Relaxed structures from a DFT study of the gas-phase oxidative addition IrH(CO)3 + SiH2Cl2 → IrH(SiH2Cl)Cl(CO)3

They can include metastable forms and fragments. Learned potentials proposed many of the starting structures.

A free molecule (3 C, 2 Cl, 3 H, 1 Ir, 3 O and 1 Si atoms, singlet), relaxed in ωB97X-D3(BJ):
13
pbc="F F F"
Ir 0.157 -0.492 -0.28
C 0.637 -2.244 -1.21
O 0.998 -3.208 -1.672
C -0.172 0.591 -1.792
O -0.339 1.26 -2.694
C -1.753 -0.829 0.246
O -2.809 -0.971 0.622
Cl 0.785 -1.465 1.796
H 1.698 -0.066 -0.445
Si 0.236 1.39 1.186
H -0.753 1.256 2.28
H 1.587 1.608 1.735
Cl -0.272 3.17 0.226
